First-principles data

When NaVO3·H2O (space group P2_1) is calculated with r²SCAN, the formation energy is -1.94 eV per atom.

We ran r²SCAN on t-BaSnF4 and found that its formation energy is -3.34 eV per atom.

When K3FeO4 (space group Fmm2) is calculated with r2SCAN+U, the formation energy is -1.50 eV per atom.

When NaCl-type ZrAs is calculated with r2SCAN+rVV10, the formation energy is -1.29 eV per atom.

We ran r²SCAN on TiCu2Si2 (space group I4/mmm) and found that its formation energy is -0.30 eV per atom.

We ran r2SCAN+rVV10 on Al2GeS4 (space group I4) and found that its formation energy is -0.88 eV per atom.

We ran r2SCAN+D4 on CuXeI (space group P2_1/c) and found that its formation energy is -0.14 eV per atom.

We ran r2SCAN+rVV10 on Pb2SeCl2 (space group P-3m1) and found that its formation energy is -1.08 eV per atom.

We ran r²SCAN on LiSiS (space group P-3m1) and found that its formation energy is -0.91 eV per atom.

When Ti2AlN (space group P63/mmc) is calculated with r2SCAN+rVV10, the formation energy is -1.33 eV per atom.

We ran r²SCAN on CsZr2As3 (space group P-3m1) and found that its formation energy is -1.06 eV per atom.

When LuBi2O4Cl (space group P4/mmm) is calculated with r²SCAN, the formation energy is -2.20 eV per atom.

We ran r2SCAN+rVV10 on MgHF (space group Pmn2_1) and found that its formation energy is -2.05 eV per atom.

When Li3BiO3 (space group R-3) is calculated with r²SCAN, the formation energy is -1.66 eV per atom.

We ran r2SCAN+rVV10 on BaRhSi (space group P4/nmm) and found that its formation energy is -0.83 eV per atom.

We ran r²SCAN on Pt5AuSn2 (space group I4mm) and found that its formation energy is -0.29 eV per atom.

We ran r²SCAN on Ca2(PF6)2ClF (space group P-1) and found that its formation energy is -3.17 eV per atom.

We ran r²SCAN on Ba4Sc2Si2O11 (space group R-3m) and found that its formation energy is -3.41 eV per atom.

When Pb3TiO6 (space group R3) is calculated with rev-vdW-DF2, the formation energy is -1.72 eV per atom.

When Ca2IrGaC6 (space group Pmmm) is calculated with r²SCAN, the formation energy is -0.27 eV per atom.

When TbAl2Si2 (space group P-3m1) is calculated with r²SCAN, the formation energy is -0.43 eV per atom.

When palmierite-type Sr3V2O8 is calculated with r²SCAN, the formation energy is -3.12 eV per atom.

We ran PBEsol on ErCuHg2 (space group F-43m) and found that its formation energy is -0.30 eV per atom.

We ran r2SCAN+rVV10 on KAuTe (space group P63/mmc) and found that its formation energy is -0.73 eV per atom.

We ran PBE on Sr2Ir (space group I4/mcm) and found that its formation energy is -0.09 eV per atom.

We ran r²SCAN on Na5Ba2LaO6 (space group Cm) and found that its formation energy is -2.15 eV per atom.

We ran HSE06+D3 on InOCl (space group Pmmn) and found that its formation energy is -1.54 eV per atom.

We ran r²SCAN on CaNi2Ga (space group Fm-3m) and found that its formation energy is -0.08 eV per atom.

When La5Si3N9 (space group Cmce) is calculated with r²SCAN, the formation energy is -1.59 eV per atom.

When KPd3In2 (space group P6/mmm) is calculated with r²SCAN, the formation energy is -0.46 eV per atom.

We ran r2SCAN+rVV10 on CsCl-type LaIn (space group Pm-3m) and found that its formation energy is -0.64 eV per atom.

We ran PBE on NaAuGe (space group Imm2) and found that its formation energy is -0.31 eV per atom.